{"compound": "(101) surface of α-cristobalite SiO2 with a single-silanol density of 4.9 nm⁻²", "system": "Y atom (in C12H14Y; bonded to 10 C, and to 2 O of the surface) of the adsorbed product of the step O-H* + Y(MeCp)3 → O-Y(MeCp)2* + MeCpH, adsorbate coverage of 0.61 per nm²", "method": "r2SCAN ΔSCF on r2SCAN+rVV10 geometries", "remark": "its lab check passed, but had no case like this; its calibration, in a metal, may not carry over; the product may have lower forms; less sure for a transition metal in a compound", "core-level Y 3d5/2 binding energy (from the vacuum level of the adsorbate-free surface, calibrated to one measured line) [eV]": 162.22}